Computed values

SiO<sub>2</sub>(101) (α-cristobalite, single SiOH: 4.9 nm⁻²), Si atom (in Cl5Si2; bonded to 3 Cl and Si) of the adsorbed product of the step O-H* + Si2Cl6 → O-Si(SiCl3)Cl2* + HCl (SiCl3 = trichlorosilyl), surface coverage 0.61 nm⁻² | PBEsol ΔSCF on r2SCAN+rVV10 geometries (remark: not checked against measurements; the product may have lower forms) | Si 2p3/2 core-electron binding energy shift (ΔCEBE) relative to Si bound to 3 Cl and Si in an isolated Si<sub>2</sub>Cl<sub>6</sub> molecule: -0.45 eV